First-principles data

| compound | symmetry | case | theory | result | lab value |
|---|---|---|---|---|---|
| GaAl4N2As3 | R3m, rhombohedral | - | SCAN+rVV10 | mean density of states in a window of roughly ±0.2 eV centred on EF 0.043 states/eV per atom | - |
| Co3Al2B2 | Cmmm, orthorhombic | - | r2SCAN+rVV10 | mean density of states in a window of roughly ±0.2 eV centred on EF 0.615 states/eV per atom | - |
| Sr2Ni2Si5Ge | Amm2, orthorhombic | - | optB88-vdW | mean density of states in a window of roughly ±0.2 eV centred on EF 0.331 states/eV per atom | - |
| Zr2MoRh | P4/mmm, tetragonal | - | mBEEF | mean density of states in a window of roughly ±0.2 eV centred on EF 0.850 states/eV per atom; average Fermi velocity 3.305 10⁵ m/s | - |
| ScZrPd4Ga2 | P-6m2, hexagonal | - | HSEsol | mean density of states in a window of roughly ±0.2 eV centred on EF 0.556 states/eV per atom | - |
| NbNi | P4/nmm, tetragonal | - | PBEsol | mean density of states in a window of roughly ±0.2 eV centred on EF 0.752 states/eV per atom; average Fermi velocity 3.413 10⁵ m/s; VRH shear modulus G 48.71 GPa; aggregate Young's modulus Y (VRH) 135.6 GPa; stiffness matrix element C11 239.2 GPa; stiffness matrix element C12 221.2 GPa | NbNi (amorphous): Young's modulus = 132 GPa (298 K) |
| damiaoite (PtIn2) | - | - | LAK | mean density of states in a window of roughly ±0.2 eV centred on EF 0.379 states/eV per atom; average Fermi velocity 11.47 10⁵ m/s | - |
| blue gold (AuIn2) | - | - | AM05 | mean density of states in a window of roughly ±0.2 eV centred on EF 0.343 states/eV per atom; average Fermi velocity 11.91 10⁵ m/s | - |
| CuO | P42/mmc, tetragonal | -2.4% uniaxial strain along [100], other dimensions held | LDA | mean density of states in a window of roughly ±0.2 eV centred on EF 0.559 states/eV per atom; average Fermi velocity 2.979 10⁵ m/s; elastic strain energy 4.657 meV per atom; longitudinal stress in uniaxial tension (+) or compression (−) -6.142 GPa | - |
| BaNiPF | P4/nmm, tetragonal | -0.8% biaxial strain in the (001) plane | HISS | mean density of states in a window of roughly ±0.2 eV centred on EF 0.276 states/eV per atom | - |
| Hf3Se4Te2 | C2/m, monoclinic | -4.5% biaxial strain in the (100) plane, other dimensions held | LDA | mean density of states in a window of roughly ±0.2 eV centred on EF 0.213 states/eV per atom | - |
| BaCu | Cmcm, orthorhombic | - | WC | mean density of states in a window of roughly ±0.2 eV centred on EF 0.680 states/eV per atom; average Fermi velocity 4.182 10⁵ m/s | - |
| Ca2CuO3 | Immm | +0.5% uniaxial strain along [001] | TPSS | mean density of states in a window of roughly ±0.2 eV centred on EF 0.120 states/eV per atom | - |
| L12 TiAl3 | Pm-3m | +4.5% shear strain between [110] and [001] | HSE06 | mean density of states in a window of roughly ±0.2 eV centred on EF 0.496 states/eV per atom; average Fermi velocity 5.673 10⁵ m/s; elastic strain energy 7.595 meV per atom; τ 3.745 GPa | - |
| CuPtB2 | I-4m2, tetragonal | at 4.5 GPa | r²SCAN | mean density of states in a window of roughly ±0.2 eV centred on EF 0.257 states/eV per atom; average Fermi velocity 8.086 10⁵ m/s | - |
| HfFe4Pd | F-43m, cubic | +2.25% shear strain between [110] and [001] | TM | mean density of states in a window of roughly ±0.2 eV centred on EF 0.847 states/eV per atom; spin polarization around the Fermi energy -30.66 %; maximum local spin moment 2.220 μ_B | - |